Relaxed structures from a DFT study of Mo on Si's site at the C core of the Frank partial of vacancy type in SiC (P63mc)

They can include metastable forms and reference structures, such as a clean host or a free molecule. Learned potentials proposed many of the starting structures, and made any amorphous part.

The defect in the dipole's cell (C360MoSi359, charge +2), relaxed in r2SCAN:
720
Lattice="15.9459 -19.0004 0.0069 16.0182 19.0004 0.1043 0 0 12.3107" pbc="T T T"
C 15.936 -9.074 0.032
Si 19.473 -8.434 0.049
Si 10.66 -5.588 0.022
C 21.252 -8.996 0.052
C 14.194 -6.487 0.051
C 19.481 -6.547 0.071
Si 15.983 -5.932 0.068
Si 21.236 -5.864 0.074
C 16.027 -4.059 0.103
C 21.252 -3.999 0.093
C 10.701 -3.712 0.068
Si 17.794 -3.438 0.108
Si 12.542 -3.339 0.103
C 17.867 -1.565 0.146
Si 21.357 -0.914 0.149
C 9.015 2.936 0.112
Si 10.758 3.781 0.13
Si 21.25 3.988 0.144
Si 16.038 4.059 0.145
C 10.698 5.624 0.106
Si 7.116 5.76 0.062
C 21.277 5.849 0.106
C 16.011 5.931 0.118
Si 12.47 6.391 0.111
Si 17.774 6.571 0.112
C 7.129 7.658 0.062
C 12.472 8.262 0.092
C 17.769 8.463 0.09
Si 10.664 8.692 0.082
Si 15.994 9.08 0.089
C 10.664 10.568 0.064
C 12.653 -1.5 0.186
Si 10.941 -0.862 0.207
Si 16.13 -0.935 0.156
C 10.982 0.942 0.198
C 16.118 0.93 0.186
Si 14.388 1.555 0.189
Si 19.54 1.551 0.217
C 14.294 3.412 0.15
C 19.492 3.421 0.151
C 21.274 0.915 0.301
Mo 8.988 0.929 0.502
Si 6.297 0.23 1.342
C 25.26 0.46 1.346
C 7.985 -3.342 1.443
Si 4.449 -2.328 1.437
C 4.486 -0.364 1.372
Si 0.787 0.324 1.434
C 16.788 -16.754 1.476
C 18.621 -14.203 1.525
C 13.235 -14.038 1.504
Si 15.031 -13.488 1.517
C 15.043 -11.57 1.545
C 9.732 -11.1 1.521
Si 13.286 -10.824 1.538
C 7.945 -8.391 1.507
Si 11.515 -8.152 1.542
C 6.16 -5.686 1.486
Si 7.964 -5.256 1.478
C 2.628 -2.905 1.453
Si 24.227 -1.103 1.539
C 30.897 -0.306 1.543
Si 27.187 0.531 1.481
C 6.375 2.266 1.486
Si 2.662 2.88 1.478
Si 20.405 -13.518 1.552
C 20.404 -11.592 1.576
Si 18.607 -10.996 1.564
C 18.599 -9.098 1.582
C 13.266 -8.93 1.556
C 23.925 -8.745 1.6
Si 16.83 -8.458 1.578
Si 22.118 -8.303 1.596
C 16.844 -6.568 1.603
C 22.118 -6.437 1.61
C 11.518 -6.265 1.56
Si 18.611 -5.937 1.613
Si 13.34 -5.834 1.591
Si 23.866 -5.708 1.6
C 18.644 -4.064 1.64
C 13.39 -3.978 1.635
C 23.844 -3.889 1.597
Si 15.181 -3.42 1.645
Si 20.396 -3.405 1.64
Si 9.798 -3.035 1.604
Si 25.497 -2.974 1.592
C 29.112 -2.932 1.568
C 27.367 2.52 1.565
Si 29.188 3.026 1.579
Si 8.048 3.351 1.641
Si 23.879 3.798 1.577
C 8.029 5.238 1.618
C 23.934 5.645 1.59
Si 25.755 6 1.603
Si 9.786 6.115 1.639
Si 20.417 6.505 1.642
C 9.8 7.989 1.624
Si 7.983 8.382 1.604
C 15.125 8.424 1.632
C 20.418 8.388 1.623
Si 23.994 8.716 1.612
Si 13.333 8.949 1.628
Si 18.656 9.073 1.625
C 13.321 10.845 1.607
C 18.641 10.973 1.607
Si 11.512 11.304 1.601
Si 22.199 11.401 1.607
Si 16.858 11.631 1.605
C 11.497 13.217 1.589
C 16.841 13.555 1.586
Si 13.218 14.091 1.582
Si 18.635 14.165 1.583
Si 14.971 16.755 1.559
C 15.261 -1.552 1.689
C 20.487 -1.544 1.681
Si 13.538 -0.917 1.716
Si 18.73 -0.937 1.689
C 13.528 0.925 1.725
C 18.692 0.927 1.745
Si 16.958 1.563 1.721
C 11.672 3.322 1.683
C 16.895 3.438 1.687
C 22.093 3.358 1.687
Si 13.417 3.995 1.682
Si 18.644 4.055 1.685
C 13.372 5.843 1.655
C 18.641 5.93 1.655
Si 15.13 6.54 1.653
C 9.847 -1.156 1.784
Si 11.789 1.513 1.783
Si 22.168 1.513 1.878
C 8.617 -0.189 2.213
C 7.211 -0.638 2.711
Si 24.48 1.274 2.832
Si 3.546 0.306 2.949
C 14.043 -16.692 3.009
Si 15.872 -16.097 3.02
Si 12.382 -13.299 3.047
Si 8.848 -7.861 3.047
C 8.832 -5.957 3.031
Si 5.296 -4.977 3.019
C 5.319 -3.036 2.988
Si 7.139 -2.581 2.951
C 1.717 -0.328 2.966
C 28.062 -0.269 3.043
C 3.592 2.233 3.009
C 15.916 -14.174 3.051
Si 17.711 -13.555 3.067
C 17.719 -11.638 3.096
C 12.385 -11.384 3.073
Si 15.942 -10.97 3.089
Si 21.264 -10.881 3.122
Si 10.638 -10.574 3.063
C 15.936 -9.074 3.109
C 21.253 -8.997 3.13
C 10.601 -8.679 3.074
Si 14.179 -8.367 3.102
Si 19.473 -8.434 3.127
Si 24.799 -8.036 3.14
C 14.194 -6.486 3.126
C 19.481 -6.547 3.148
C 24.8 -6.167 3.138
Si 15.983 -5.931 3.144
Si 10.658 -5.577 3.096
Si 26.522 -5.264 3.135
C 10.698 -3.694 3.141
Si 22.991 -3.315 3.135
C 26.494 -3.335 3.129
Si 28.159 -2.332 3.102
C 23.154 -1.419 3.109
Si 29.96 0.356 3.078
Si 5.401 2.908 3.05
C 24.699 3.092 3.095
Si 26.544 3.323 3.114
C 5.39 4.864 3.082
C 26.603 5.246 3.138
Si 7.116 5.76 3.148
Si 23.075 6.326 3.14
C 7.128 7.658 3.142
C 23.077 8.201 3.149
C 10.664 10.567 3.142
C 21.301 10.84 3.148
C 15.975 10.981 3.147
Si 14.175 11.555 3.142
Si 19.533 11.575 3.145
C 14.148 13.495 3.124
C 19.518 13.494 3.126
Si 15.927 14.186 3.121
C 15.903 16.116 3.101
Si 17.722 16.744 3.095
Si 21.236 -5.865 3.152
C 16.027 -4.059 3.178
C 21.252 -3.999 3.171
Si 17.794 -3.438 3.184
Si 12.544 -3.337 3.177
C 17.865 -1.564 3.221
C 12.662 -1.505 3.249
Si 16.127 -0.936 3.229
Si 21.357 -0.914 3.225
C 8.986 2.876 3.194
C 14.29 3.41 3.225
C 19.492 3.421 3.228
Si 10.74 3.763 3.221
Si 21.25 3.988 3.222
Si 16.035 4.058 3.221
C 10.691 5.611 3.184
C 21.276 5.849 3.183
C 16.01 5.93 3.196
Si 12.465 6.384 3.19
Si 17.773 6.57 3.19
C 12.471 8.258 3.17
C 17.769 8.462 3.168
Si 10.664 8.69 3.161
Si 21.321 8.948 3.159
Si 15.994 9.079 3.167
Si 10.955 -0.867 3.304
C 11.004 0.919 3.347
C 16.108 0.929 3.252
Si 14.374 1.553 3.264
Si 19.54 1.551 3.293
C 21.275 0.915 3.377
Si 9.201 1.051 3.53
Si 6.303 0.215 4.365
C 25.26 0.46 4.424
C 7.989 -3.336 4.511
C 2.619 -2.909 4.533
Si 4.438 -2.327 4.517
C 4.474 -0.37 4.452
Si 0.783 0.323 4.516
C 16.785 -16.754 4.554
C 18.62 -14.202 4.603
C 13.235 -14.038 4.581
Si 15.031 -13.488 4.595
Si 20.404 -13.518 4.63
C 15.043 -11.57 4.623
C 9.731 -11.1 4.598
Si 18.607 -10.996 4.641
Si 13.286 -10.824 4.616
C 13.266 -8.929 4.633
C 7.945 -8.391 4.585
Si 11.514 -8.15 4.618
C 11.517 -6.261 4.634
C 6.161 -5.685 4.563
Si 7.965 -5.246 4.556
C 29.111 -2.932 4.647
Si 24.226 -1.103 4.616
C 30.894 -0.307 4.621
Si 27.187 0.531 4.559
C 6.348 2.274 4.569
C 27.367 2.52 4.643
Si 2.66 2.88 4.559
Si 14.97 16.754 4.638
C 20.404 -11.592 4.652
C 18.599 -9.098 4.659
C 23.925 -8.745 4.678
Si 16.83 -8.458 4.655
Si 22.118 -8.303 4.674
C 16.844 -6.568 4.679
C 22.118 -6.437 4.687
Si 18.611 -5.937 4.69
Si 13.34 -5.834 4.667
Si 23.866 -5.708 4.678
C 18.645 -4.064 4.716
C 13.393 -3.98 4.709
C 23.844 -3.889 4.675
Si 15.182 -3.42 4.721
Si 20.396 -3.405 4.717
Si 9.807 -3.02 4.692
Si 25.497 -2.974 4.67
Si 29.188 3.026 4.657
Si 8.029 3.321 4.715
Si 23.878 3.798 4.655
C 8.03 5.221 4.694
C 23.934 5.645 4.667
C 13.373 5.843 4.733
C 18.641 5.93 4.733
Si 25.755 6 4.681
Si 9.781 6.107 4.719
Si 15.13 6.539 4.731
Si 20.416 6.505 4.72
C 9.799 7.985 4.701
Si 7.984 8.381 4.682
C 15.125 8.424 4.71
C 20.417 8.387 4.701
Si 23.994 8.717 4.69
Si 13.333 8.947 4.706
Si 18.656 9.073 4.704
C 13.32 10.844 4.685
C 18.64 10.971 4.688
Si 11.512 11.304 4.679
Si 22.2 11.402 4.686
Si 16.856 11.63 4.683
C 11.497 13.217 4.667
C 16.838 13.553 4.665
Si 13.217 14.09 4.66
Si 18.631 14.163 4.661
C 15.266 -1.553 4.764
C 20.487 -1.544 4.757
Si 13.543 -0.916 4.789
Si 18.73 -0.938 4.764
C 13.555 0.926 4.811
C 18.69 0.927 4.818
Si 16.955 1.562 4.794
C 11.677 3.322 4.765
C 16.894 3.438 4.762
C 22.093 3.358 4.765
Si 13.415 3.995 4.761
Si 18.643 4.054 4.762
C 9.934 -1.181 4.876
Si 11.823 1.51 4.863
Si 22.167 1.513 4.955
C 8.758 -0.09 5.157
C 7.288 -0.567 5.72
Si 24.48 1.274 5.91
Si 7.171 -2.528 6.003
C 1.716 -0.327 6.046
Si 3.551 0.302 6.021
C 14.043 -16.692 6.087
Si 15.873 -16.097 6.099
C 15.916 -14.174 6.129
Si 17.711 -13.555 6.145
Si 12.383 -13.299 6.125
Si 10.638 -10.573 6.14
C 10.601 -8.679 6.15
Si 8.848 -7.859 6.124
C 8.833 -5.955 6.107
Si 5.308 -4.961 6.095
C 5.341 -3.011 6.061
C 28.063 -0.27 6.122
C 3.587 2.234 6.089
Si 5.397 2.911 6.117
C 17.719 -11.638 6.174
C 12.385 -11.384 6.15
Si 15.942 -10.97 6.167
Si 21.264 -10.882 6.2
C 15.936 -9.074 6.187
C 21.252 -8.997 6.207
Si 14.179 -8.368 6.179
Si 19.473 -8.434 6.204
Si 24.8 -8.036 6.218
C 14.195 -6.488 6.203
C 19.48 -6.547 6.226
C 24.8 -6.167 6.216
Si 15.983 -5.932 6.221
Si 21.236 -5.865 6.229
Si 10.661 -5.579 6.175
Si 26.522 -5.264 6.212
C 21.252 -3.999 6.248
C 10.706 -3.708 6.22
Si 22.991 -3.315 6.213
C 26.494 -3.335 6.206
Si 28.159 -2.332 6.181
C 23.153 -1.419 6.187
Si 29.961 0.356 6.158
C 24.699 3.092 6.172
Si 26.544 3.323 6.191
C 5.386 4.869 6.161
C 26.603 5.246 6.216
Si 7.116 5.755 6.221
Si 23.075 6.326 6.218
C 7.129 7.656 6.218
C 23.077 8.201 6.227
C 12.47 8.257 6.248
C 17.769 8.462 6.247
Si 10.663 8.689 6.238
Si 21.321 8.95 6.236
Si 15.994 9.079 6.245
C 10.664 10.567 6.219
C 21.303 10.842 6.227
C 15.975 10.982 6.226
Si 14.175 11.555 6.22
Si 19.536 11.579 6.223
C 14.147 13.495 6.202
C 19.526 13.502 6.203
Si 15.926 14.186 6.2
C 15.902 16.116 6.18
Si 17.721 16.746 6.174
C 16.029 -4.06 6.254
Si 17.795 -3.439 6.261
Si 12.549 -3.34 6.254
C 17.87 -1.566 6.298
C 12.687 -1.512 6.332
Si 16.134 -0.936 6.304
Si 21.356 -0.914 6.303
C 16.124 0.929 6.332
Si 14.395 1.553 6.34
C 8.991 2.867 6.269
C 14.295 3.41 6.302
C 19.492 3.42 6.305
Si 10.739 3.758 6.295
Si 21.25 3.987 6.299
Si 16.037 4.058 6.298
C 10.692 5.609 6.263
C 21.276 5.849 6.261
C 16.012 5.93 6.273
Si 12.464 6.383 6.267
Si 17.774 6.57 6.268
Si 10.983 -0.87 6.376
C 11.044 0.919 6.427
Si 19.538 1.55 6.369
C 21.273 0.915 6.454
Si 9.231 1.034 6.559
Si 6.348 0.241 7.411
C 4.499 -0.358 7.521
C 25.26 0.46 7.502
C 16.786 -16.754 7.634
C 6.165 -5.678 7.64
Si 7.968 -5.235 7.629
C 7.998 -3.319 7.581
C 2.63 -2.903 7.61
Si 4.453 -2.312 7.588
Si 0.79 0.324 7.594
Si 27.187 0.531 7.637
C 6.354 2.287 7.644
Si 2.662 2.879 7.635
C 18.62 -14.202 7.681
C 13.235 -14.038 7.659
Si 15.031 -13.488 7.672
Si 20.404 -13.515 7.706
C 15.044 -11.571 7.7
C 20.403 -11.59 7.731
C 9.732 -11.099 7.676
Si 18.607 -10.995 7.719
Si 13.287 -10.824 7.694
C 18.598 -9.097 7.737
C 13.267 -8.931 7.711
Si 16.83 -8.457 7.733
C 7.945 -8.39 7.662
Si 11.516 -8.154 7.694
C 11.522 -6.27 7.71
Si 13.342 -5.837 7.744
Si 25.497 -2.974 7.748
C 29.112 -2.932 7.725
Si 24.226 -1.103 7.694
C 30.898 -0.306 7.701
C 27.367 2.52 7.72
Si 29.188 3.026 7.735
Si 23.878 3.798 7.732
C 23.934 5.645 7.745
C 11.497 13.217 7.745
C 16.842 13.556 7.742
Si 13.218 14.091 7.738
Si 18.637 14.169 7.738
Si 14.972 16.755 7.716
C 23.925 -8.745 7.755
Si 22.118 -8.303 7.751
C 16.843 -6.567 7.758
C 22.117 -6.437 7.765
Si 18.61 -5.937 7.768
Si 23.865 -5.708 7.756
C 18.644 -4.064 7.795
C 13.399 -3.986 7.786
C 23.843 -3.889 7.753
Si 15.187 -3.421 7.799
Si 20.396 -3.405 7.795
Si 9.817 -3.019 7.761
C 15.281 -1.556 7.843
C 20.487 -1.544 7.836
Si 18.73 -0.938 7.844
Si 8.035 3.322 7.776
C 11.686 3.327 7.842
C 16.896 3.437 7.841
C 22.092 3.358 7.842
Si 13.421 3.999 7.837
Si 18.644 4.054 7.84
C 8.031 5.222 7.771
C 13.376 5.846 7.81
C 18.642 5.93 7.81
Si 25.755 6.001 7.759
Si 9.781 6.11 7.792
Si 15.132 6.541 7.808
Si 20.417 6.505 7.798
C 9.799 7.987 7.778
Si 7.984 8.382 7.758
C 15.125 8.425 7.788
C 20.418 8.388 7.779
Si 23.995 8.718 7.767
Si 13.333 8.948 7.783
Si 18.657 9.075 7.781
C 13.321 10.845 7.762
C 18.642 10.974 7.765
Si 11.512 11.304 7.756
Si 22.202 11.407 7.762
Si 16.858 11.633 7.761
C 9.946 -1.178 7.942
Si 13.564 -0.917 7.861
C 13.58 0.926 7.889
C 18.694 0.926 7.899
Si 11.855 1.517 7.924
Si 16.961 1.561 7.874
Si 22.166 1.512 8.033
C 8.776 -0.073 8.218
C 7.296 -0.547 8.8
Si 24.48 1.274 8.988
C 5.351 -3.005 9.137
Si 7.18 -2.518 9.074
C 1.734 -0.324 9.126
Si 3.579 0.307 9.093
C 14.044 -16.692 9.165
Si 15.873 -16.097 9.176
C 15.916 -14.173 9.208
Si 17.712 -13.555 9.223
Si 12.382 -13.299 9.202
C 12.385 -11.384 9.228
Si 15.942 -10.97 9.245
Si 10.638 -10.573 9.218
C 10.601 -8.678 9.228
Si 8.848 -7.858 9.2
C 8.834 -5.952 9.183
Si 10.665 -5.589 9.246
Si 5.312 -4.956 9.17
C 28.063 -0.269 9.199
Si 29.961 0.356 9.235
C 3.596 2.237 9.168
Si 5.403 2.918 9.185
C 24.698 3.092 9.25
C 5.388 4.871 9.239
C 17.719 -11.638 9.252
Si 21.264 -10.882 9.278
C 15.936 -9.074 9.265
C 21.252 -8.997 9.285
Si 14.179 -8.368 9.258
Si 19.473 -8.434 9.282
Si 24.799 -8.035 9.295
C 14.194 -6.487 9.284
C 19.48 -6.547 9.304
C 24.8 -6.167 9.294
Si 15.983 -5.931 9.301
Si 21.236 -5.865 9.307
Si 26.522 -5.264 9.29
C 16.027 -4.059 9.336
C 21.252 -3.999 9.326
C 10.717 -3.723 9.286
Si 17.795 -3.439 9.341
Si 12.559 -3.346 9.327
Si 22.991 -3.315 9.291
C 26.494 -3.335 9.284
Si 28.159 -2.331 9.258
C 23.153 -1.419 9.265
C 9.006 2.885 9.341
Si 26.544 3.324 9.269
C 26.602 5.246 9.293
C 10.695 5.618 9.339
Si 7.116 5.758 9.292
C 21.277 5.849 9.339
Si 23.075 6.326 9.296
Si 12.468 6.388 9.343
Si 17.775 6.571 9.345
C 7.129 7.658 9.295
C 23.077 8.202 9.304
C 12.471 8.26 9.325
C 17.77 8.463 9.324
Si 10.664 8.691 9.314
Si 21.322 8.951 9.314
Si 15.995 9.081 9.322
C 10.664 10.568 9.296
C 21.304 10.845 9.303
C 15.976 10.984 9.303
Si 14.176 11.557 9.297
Si 19.538 11.582 9.3
C 14.149 13.497 9.28
C 19.53 13.506 9.281
Si 15.93 14.189 9.277
C 15.908 16.119 9.258
Si 17.731 16.75 9.25
C 17.869 -1.566 9.38
C 12.706 -1.519 9.402
Si 11.016 -0.875 9.416
Si 16.132 -0.937 9.388
Si 21.357 -0.914 9.381
C 16.127 0.928 9.416
Si 19.539 1.55 9.449
Si 14.401 1.554 9.42
C 14.298 3.411 9.381
C 19.492 3.42 9.384
Si 10.753 3.773 9.366
Si 21.25 3.988 9.377
Si 16.04 4.059 9.376
C 16.013 5.931 9.351
C 11.083 0.914 9.483
C 21.274 0.915 9.533
Si 9.296 1.076 9.576
Si 6.38 0.271 10.494
C 4.534 -0.355 10.61
C 25.26 0.46 10.579
C 16.788 -16.753 10.71
C 13.235 -14.038 10.737
Si 15.031 -13.488 10.75
C 7.945 -8.39 10.739
C 6.167 -5.676 10.717
Si 7.971 -5.24 10.707
C 8.007 -3.315 10.663
C 2.638 -2.898 10.688
Si 4.466 -2.311 10.665
Si 0.791 0.325 10.668
Si 27.187 0.531 10.714
C 6.371 2.295 10.721
Si 2.664 2.881 10.71
C 18.621 -14.202 10.759
Si 20.405 -13.517 10.784
C 15.043 -11.57 10.778
C 20.404 -11.591 10.81
C 9.732 -11.1 10.754
Si 18.607 -10.996 10.797
Si 13.286 -10.824 10.771
C 18.599 -9.098 10.815
C 13.266 -8.93 10.789
C 23.925 -8.744 10.833
Si 16.83 -8.458 10.811
Si 22.118 -8.303 10.829
Si 11.515 -8.153 10.774
C 16.843 -6.568 10.836
C 22.117 -6.437 10.843
C 11.519 -6.266 10.792
Si 18.61 -5.937 10.846
Si 13.34 -5.835 10.826
Si 23.865 -5.708 10.833
C 23.843 -3.889 10.83
Si 9.838 -3.065 10.819
Si 25.497 -2.974 10.825
C 29.112 -2.931 10.802
Si 24.226 -1.103 10.772
C 30.899 -0.305 10.777
C 27.367 2.52 10.798
Si 29.188 3.026 10.812
Si 8.049 3.337 10.842
Si 23.878 3.798 10.81
C 8.033 5.232 10.846
C 23.934 5.645 10.823
Si 25.755 6.001 10.836
Si 7.983 8.383 10.836
Si 23.995 8.717 10.844
C 13.321 10.846 10.84
C 18.643 10.976 10.842
Si 11.512 11.305 10.833
Si 22.203 11.406 10.839
Si 16.859 11.634 10.838
C 11.497 13.218 10.822
C 16.845 13.558 10.819
Si 13.218 14.091 10.815
Si 18.641 14.172 10.815
Si 14.973 16.756 10.792
C 18.644 -4.064 10.874
C 13.392 -3.979 10.872
Si 15.182 -3.42 10.881
Si 20.396 -3.405 10.874
C 15.267 -1.554 10.929
C 20.488 -1.544 10.914
Si 13.545 -0.913 10.946
Si 18.73 -0.938 10.923
C 11.688 3.336 10.916
C 16.895 3.438 10.921
C 22.093 3.358 10.92
Si 13.427 4.003 10.915
Si 18.644 4.055 10.919
C 13.377 5.848 10.887
C 18.642 5.93 10.888
Si 9.785 6.116 10.87
Si 15.134 6.543 10.885
Si 20.417 6.505 10.875
C 9.8 7.99 10.856
C 15.126 8.426 10.865
C 20.418 8.389 10.856
Si 13.334 8.95 10.86
Si 18.657 9.075 10.859
C 9.988 -1.227 10.963
C 13.573 0.928 10.97
C 18.693 0.926 10.979
Si 11.852 1.529 10.986
Si 16.96 1.562 10.956
Si 22.167 1.513 11.111
C 8.883 -0.199 11.204
C 7.41 -0.528 11.9
Si 24.48 1.274 12.065
C 14.044 -16.692 12.242
Si 5.315 -4.96 12.25
C 5.361 -2.996 12.216
Si 7.202 -2.55 12.183
C 1.729 -0.325 12.198
Si 3.566 0.309 12.166
C 3.597 2.236 12.243
Si 15.873 -16.097 12.253
C 15.916 -14.173 12.285
Si 17.712 -13.555 12.3
Si 12.382 -13.299 12.28
C 17.719 -11.638 12.329
C 12.385 -11.384 12.306
Si 15.942 -10.97 12.322
Si 10.638 -10.573 12.296
C 10.601 -8.679 12.307
Si 14.179 -8.368 12.335
Si 8.847 -7.861 12.278
C 8.831 -5.956 12.262
Si 28.159 -2.331 12.335
C 23.153 -1.419 12.343
C 28.063 -0.269 12.276
Si 29.961 0.357 12.311
Si 5.405 2.911 12.262
C 24.699 3.092 12.328
Si 26.544 3.324 12.347
C 5.391 4.865 12.319
C 15.907 16.119 12.334
Si 17.728 16.748 12.325
Si 21.264 -10.881 12.356
Si 24.799 -8.035 12.373
C 24.8 -6.167 12.371
Si 26.522 -5.264 12.367
Si 22.991 -3.315 12.369
C 26.494 -3.335 12.361
C 26.603 5.246 12.371
Si 23.076 6.326 12.373
C 23.077 8.202 12.381
Si 21.322 8.95 12.39
C 21.304 10.842 12.379
C 15.975 10.983 12.38
Si 14.176 11.556 12.375
Si 19.539 11.581 12.377
C 14.149 13.497 12.357
C 19.532 13.508 12.359
Si 15.929 14.188 12.354
